Computed values

gas-phase reaction Sn(nPr)Cl3 → SnHCl3 + propene; transition-state theory on PBE0-D3(BJ) (remark: not checked against measurements); log10 of the high-pressure rate constant in s⁻¹ (200 °C): -18.5; log10 of the high-pressure rate constant in s⁻¹ (300 °C): -12.9; log10 of the high-pressure rate constant in s⁻¹ (400 °C): -8.9
gas-phase reaction ZnH(CF3) → Zn + CHF3; transition-state theory on ωB97M(2)//PBE0-D3(BJ) (remark: not checked against measurements; the program warned about an electronic state); log10 of the high-pressure rate constant in s⁻¹ (200 °C): -22.0; log10 of the high-pressure rate constant in s⁻¹ (300 °C): -15.7; log10 of the high-pressure rate constant in s⁻¹ (400 °C): -11.2
gas-phase reaction GaH2(vinyl) → GaH3 + C2H2; transition-state theory on PBE0-D3(BJ) (remark: not checked against measurements); log10 of the high-pressure rate constant in s⁻¹ (200 °C): -9.9; log10 of the high-pressure rate constant in s⁻¹ (300 °C): -5.8; log10 of the high-pressure rate constant in s⁻¹ (400 °C): -3.0
gas-phase reaction AlH2(OtBu) → AlH2(OH) + Me2C=CH2; transition-state theory on ωB97M-V//PBE0-D3(BJ) (remark: not checked against measurements); log10 of the high-pressure rate constant in s⁻¹ (200 °C): -13.8; log10 of the high-pressure rate constant in s⁻¹ (300 °C): -9.0; log10 of the high-pressure rate constant in s⁻¹ (400 °C): -5.5
the gas-phase reaction Ti(NiPr2)4 → Ti(NHiPr)(NiPr2)3 + propene; transition-state theory on r²SCAN-D4//PBE0-D3(BJ) (remark: not checked against measurements); log10 of the high-pressure rate constant in s⁻¹ (200 °C): -16.4; log10 of the high-pressure rate constant in s⁻¹ (300 °C): -11.2; log10 of the high-pressure rate constant in s⁻¹ (400 °C): -7.4
gas-phase reaction BiEt3 → BiHEt2 + C2H4; transition-state theory on PBE0-D3(BJ) (remark: not checked against measurements); log10 of the high-pressure rate constant in s⁻¹ (200 °C): -10.5; log10 of the high-pressure rate constant in s⁻¹ (300 °C): -6.2; log10 of the high-pressure rate constant in s⁻¹ (400 °C): -3.2
gas-phase reaction ZnCl(NEt2) → ZnHCl + EtN=CHMe; transition-state theory on PBE0-D3(BJ) (remark: not checked against measurements); log10 of the high-pressure rate constant in s⁻¹ (200 °C): -6.1; log10 of the high-pressure rate constant in s⁻¹ (300 °C): -2.6; log10 of the high-pressure rate constant in s⁻¹ (400 °C): -0.2
gas-phase reaction TeH(tBu) → TeH2 + Me2C=CH2; transition-state theory on ωB97M-V//PBE0-D3(BJ) (remark: not checked against measurements; spin-contaminated); log10 of the high-pressure rate constant in s⁻¹ (200 °C): -8.0; log10 of the high-pressure rate constant in s⁻¹ (300 °C): -4.1; log10 of the high-pressure rate constant in s⁻¹ (400 °C): -1.3
gas-phase reaction MoH(NMe2)3 → Mo(NMe2)2 + HNMe2; transition-state theory on ωB97M-V//PBE0-D3(BJ) (remark: not checked against measurements; the saddle lies below the separated products; a ground state's spin is unsure; the products need a change of spin); log10 of the high-pressure rate constant in s⁻¹ (200 °C): -6.1; log10 of the high-pressure rate constant in s⁻¹ (300 °C): -2.8; log10 of the high-pressure rate constant in s⁻¹ (400 °C): -0.5
gas-phase reaction Mo(NtBu)2(NMe2)2 → Mo(NtBu)2H(NMe2) + MeN=CH2; transition-state theory on PBE0-D3(BJ) (remark: not checked against measurements); log10 of the high-pressure rate constant in s⁻¹ (200 °C): -8.8; log10 of the high-pressure rate constant in s⁻¹ (300 °C): -5.0; log10 of the high-pressure rate constant in s⁻¹ (400 °C): -2.3
gas-phase reaction TaO(NMe2)3 → Ta(O)H(NMe2)2 + MeN=CH2; transition-state theory on ωB97M(2)//PBE0-D3(BJ) (remark: not checked against measurements); log10 of the high-pressure rate constant in s⁻¹ (200 °C): -8.4; log10 of the high-pressure rate constant in s⁻¹ (300 °C): -4.6; log10 of the high-pressure rate constant in s⁻¹ (400 °C): -1.9
the gas-phase reaction ZnCl(NiPr2) → ZnHCl + iPrN=CMe2; transition-state theory on CCSD(T)//PBE0-D3(BJ) (remark: not checked against measurements); log10 of the high-pressure rate constant in s⁻¹ (200 °C): -5.6; log10 of the high-pressure rate constant in s⁻¹ (300 °C): -2.3; log10 of the high-pressure rate constant in s⁻¹ (400 °C): 0.0
gas-phase reaction SnH3(NEtMe) → SnH2 + HNEtMe; transition-state theory on ωB97M-V//PBE0-D3(BJ) (remark: not checked against measurements); log10 of the high-pressure rate constant in s⁻¹ (200 °C): -7.8; log10 of the high-pressure rate constant in s⁻¹ (300 °C): -4.1; log10 of the high-pressure rate constant in s⁻¹ (400 °C): -1.5
the gas-phase reaction GeH3(OtBu) → GeH3(OH) + Me2C=CH2; transition-state theory on ωB97M(2)//PBE0-D3(BJ) (remark: not checked against measurements); log10 of the high-pressure rate constant in s⁻¹ (200 °C): -13.0; log10 of the high-pressure rate constant in s⁻¹ (300 °C): -8.3; log10 of the high-pressure rate constant in s⁻¹ (400 °C): -5.0
gas-phase reaction BH2(NMe2) → BH3 + MeN=CH2; transition-state theory on ωB97M-V (remark: not checked against measurements; the saddle lies below the separated products); log10 of the high-pressure rate constant in s⁻¹ (200 °C): -11.9; log10 of the high-pressure rate constant in s⁻¹ (300 °C): -7.4; log10 of the high-pressure rate constant in s⁻¹ (400 °C): -4.2
the gas-phase reaction Mg(OEt)2 → MgH(OEt) + MeCHO; transition-state theory on ωB97M-V//PBE0-D3(BJ) (remark: not checked against measurements; the saddle lies below the separated products); log10 of the high-pressure rate constant in s⁻¹ (200 °C): -1.1; log10 of the high-pressure rate constant in s⁻¹ (300 °C): 1.5; log10 of the high-pressure rate constant in s⁻¹ (400 °C): 3.4